Simulation summary

1. TiSi2 in Fddd, Pd impurity, rich limits set by the pure elements or spontaneous vacancies, ignoring other compounds: RPBE on r²SCAN geometries (remark: the same calculation in r2SCAN missed its lab check; this route is in doubt) activation energy for Si-vacancy-mediated diffusion at equilibrium under Ti-rich conditions, referenced to the most stable site 1.93 eV, activation energy for Si-vacancy-mediated diffusion at equilibrium under Si-rich conditions, referenced to the most stable site 3.79 eV
2. TaSi2 in P6222, Mg impurity, rich limits set by the pure elements or spontaneous vacancies, ignoring other compounds: PBEsol on r²SCAN geometries (remark: the same calculation in r2SCAN missed its lab check) activation energy for Si-vacancy-mediated diffusion at equilibrium under Ta-rich conditions, referenced to the most stable site 2.33 eV, activation energy for Si-vacancy-mediated diffusion at equilibrium under Si-rich conditions, referenced to the most stable site 3.81 eV